## Bi2Te3, sheet, -1% biaxial strain in its plane
PBE+D3(BJ) results
computed lowest direct band-gap energy E_dir: 1.494 eV

## ordered In₀.₅Al₀.₅P₀.₅As₀.₅ in Pmm2, #25
HSE03 results
computed lowest direct band-gap energy E_dir: 1.489 eV

## TiSeTe in P6₃mc, #186
r2SCAN meta-GGA results
remark: doubtful: the gap is so narrow that the bands may be crossed or inverted
computed lowest direct band-gap energy E_dir: 0.467 eV

## rhombohedral CsGeBr₃ in R3m, #160, +2% (0001) biaxial strain
GW (G₀W₀@PBE) results
computed lowest direct band-gap energy E_dir: 2.834 eV